Computed values

ZrTe (zirconium monotelluride) (P4/nmm), two-dimensional crystal, 3 layers / PBEsol / work function: 3.59 eV